[r2SCAN-D4//ωB97X-D3(BJ)] gas-phase dissociation SiH2(tBu) → SiH2 + tBu (remark: not checked against measurements): bond dissociation energy (BDE) at 0 K = 2.42 eV
[r2SCAN on HSE06 geometries] baddeleyite-type HfO2, titanium interstitial (Ti_i), charge +3, spin 1/2, about C1 symmetry, nucleus: Hf with 7 O at 1.99 to 2.34 Å and 1 Ti at 2.57 Å, 2.57 Å from the atom with the most spin (remark: hardly checked against measurements for such a metal; the isotropic part lacks core polarization): isotropic hyperfine coupling constant of ¹⁷⁷Hf = 0.58 MHz, ¹⁷⁷Hf anisotropic hyperfine parameter b (A∥ = a + 2b) = 5.08 MHz
[r²SCAN] wurtzite AlN, vacancy–hydrogen defect pair (Va_N–H_i), charge +2, atom: N with 5 Al at 1.92 to 2.32 Å, 4.8 Å from the defect (remark: the H fills the vacancy): ground-state q_Bader(N) = -2.43 e, Bader charge difference Δq of N (defective minus pristine crystal) = -0.03 e
[PBE0-D3(BJ)/SMD//B3LYP-D4] aqueous-phase silicon–oxygen bond scission by H3PO4 in silicon oxynitride modeled as the Si(NHSiH3)(OSiH3)(OH)-OSiH3 cluster, 3 further explicit waters, etchant at 1 mol/L, associative path (remark: this method missed its lab check; in ωB97M-V/SMD it lies below a neighboring minimum, so is no barrier from that side): Gibbs free energy of TS2 (2 H transfers) relative to the separated reactants at 25 °C = 49.8 kJ/mol
[PBE0-D3(BJ)] gas-phase reaction Zr(iPr)(NMe2)3 → ZrH(NMe2)3 + propene (remark: not checked against measurements): one-step enthalpic barrier at 298 K = 125.6 kJ/mol, S_TS − S_reactants at 298 K and 1 bar, single step = -15 J/(mol K)
[PBEsol + non-self-consistent spin-orbit coupling on rescaled r2SCAN geometries] Au in Fm-3m, free-standing 0.71 nm thick (111) film, 3 atomic layers, 300 K, current along [10-1] (remark: not checked against measurements): Sharvin conductance per width G_Sh/W at a Fermi-level offset of -0.2 eV = 8.52 G₀/nm, Sharvin conductance per width G_Sh/W at a Fermi-level offset of -0.1 eV = 8.94 G₀/nm, Sharvin conductance per width G_Sh/W at a Fermi-level offset of +0.1 eV = 9.31 G₀/nm, Sharvin conductance per width G_Sh/W at a Fermi-level offset of +0.2 eV = 9.25 G₀/nm
[optB88-vdW//rev-vdW-DF2] tmeda adsorbed on Ni/Si-terminated NiSi(111), tmeda: tetramethylethylenediamine (remark: the same calculation in rev-vdW-DF2 missed its lab check on binding energies): harmonic Gibbs free energy of adsorption at 10 Pa and 200 °C = -0.21 eV, harmonic Gibbs free energy of adsorption at 10 Pa and 300 °C = 0.09 eV, harmonic Gibbs free energy of adsorption at 10 Pa and 400 °C = 0.39 eV
[B3LYP-D4/C-PCM with no outer waters] aqueous [WO2Cl(OH)(H2O)2], distorted octahedral, singlet: harmonic wavenumber of the highest-frequency mode = 3815 1/cm